Computed values

- amorphous In-Zn oxide (In:Zn = 1:2), Zn atom (bonded to 4 O; 3.64 Å from the defect) at interstitial H (charge +1; as a hydroxyl; nearest metals Zn at 2.4 Å, Zn at 2.6 Å, Zn at 2.6 Å, Zn at 2.6 Å and Zn at 2.7 Å): r2SCAN meta-GGA (remark: such values missed their lab check; a learned potential made the glass; the structure isn't a minimum in HSE06) ⁶⁷Zn NQCC (C_Q) -9.2 MHz, quadrupole asymmetry parameter η 0.41
- InGaZnO4 (amorphous, low density, 4.75 g/cm³), Zn atom (bonded to 4 O at 1.94 to 2.01 Å), defect-free, melt-quenched sample 7: LAK on r²SCAN geometries (remark: such values missed their lab check; a learned potential made the glass; the sign means little, as η is near 1) ⁶⁷Zn NQCC (C_Q) 14.2 MHz
- In-Zn-O in the amorphous phase (In:Zn at. ratio 1:3), Zn atom (bonded to 4 O at 1.89 to 2.03 Å), defect-free, melt-quenched sample 4: LAK on r²SCAN geometries (remark: such values missed their lab check; a learned potential made the glass) ⁶⁷Zn NQCC (C_Q) -18.4 MHz
- amorphous multicomponent oxide with In, Ga and Zn cations in a mole ratio of 1:1:2, Zn atom (bonded to 4 O; 2.85 Å from the defect) at interstitial H (charge +1; as a hydroxyl; nearest metals Zn at 2.5 Å, Zn at 2.6 Å, In at 2.8 Å, Zn at 2.8 Å and Zn at 2.9 Å): LAK on r²SCAN geometries (remark: such values missed their lab check; a learned potential made the glass) ⁶⁷Zn NQCC (C_Q) 28.0 MHz
- In-Zn-O in the amorphous phase (In:Zn at. ratio 1:1), Zn atom (bonded to 4 O; 3.86 Å from the defect) at interstitial H (charge -1; as H on metal; nearest metals In at 1.8 Å, Zn at 2.3 Å, Zn at 2.6 Å, Zn at 2.7 Å and In at 3.2 Å): HSE06 on r²SCAN geometries (remark: such values missed their lab check; a learned potential made the glass; usually not the lowest form at this charge) ⁶⁷Zn NQCC (C_Q) 39.0 MHz
- amorphous multicomponent oxide with In, Ga and Zn cations in a mole ratio of 1:3:6, Zn atom (bonded to 5 O; 3.40 Å from the defect) at interstitial H (charge +1; as a hydroxyl; nearest metals Ga at 2.3 Å, Zn at 2.5 Å, In at 2.6 Å, In at 2.9 Å and Ga at 2.9 Å): LAK on r²SCAN geometries (remark: such values missed their lab check; a learned potential made the glass) ⁶⁷Zn NQCC (C_Q) 19.4 MHz
- amorphous multicomponent oxide with In, Ga and Zn cations in a mole ratio of 4:1:1, Zn atom (bonded to 4 O at 1.92 to 2.01 Å), defect-free, melt-quenched sample 1: HSE06 on r²SCAN geometries (remark: such values missed their lab check; a learned potential made the glass; the sign means little, as η is near 1) ⁶⁷Zn NQCC (C_Q) -16.3 MHz
- amorphous multicomponent oxide with In, Ga and Zn cations in a mole ratio of 1:2:1, Zn atom (bonded to 5 O; 3.24 Å from the defect) at interstitial H (charge -1; as H on metal; nearest metals Zn at 1.8 Å, In at 1.9 Å, Zn at 2.8 Å, Ga at 3.0 Å and Zn at 3.2 Å): r2SCAN meta-GGA (remark: such values missed their lab check; a learned potential made the glass; usually not the lowest form at this charge; includes a lasting rearrangement of the glass) ⁶⁷Zn NQCC (C_Q) 18.8 MHz, quadrupole asymmetry parameter η 0.83